Calculated properties

1. bare CoSi2(111), ending in a Si-Co-Si trilayer versus amorphous SiO2 with 4.1 OH per nm², initial uptake of RuO4 with no inhibitor, precursor at 10 Pa: transition-state theory on rev-vdW-DF2//r²SCAN+rVV10 (no better than guessing on published processes) (remark: this method missed its lab check on sticking probabilities; first steps on ideal surfaces, not a film's selectivity; one patch of a glass that a learned potential made; the limits are for a further step that takes 1 s or no time; the slab has a lower form; this approach missed its lab check on selectivity; uptake on CoSi2(111) may be too high) lower limit of log10 of the uptake rate on CoSi2(111) over that on SiO2 (150 °C) 12.2, lower limit of log10 of the uptake rate on CoSi2(111) over that on SiO2 (250 °C) 10.7, lower limit of log10 of the uptake rate on CoSi2(111) over that on SiO2 (350 °C) 9.6, upper limit of log10 of the uptake rate on CoSi2(111) over that on SiO2 (150 °C) 24.7, upper limit of log10 of the uptake rate on CoSi2(111) over that on SiO2 (250 °C) 23.1, upper limit of log10 of the uptake rate on CoSi2(111) over that on SiO2 (350 °C) 21.9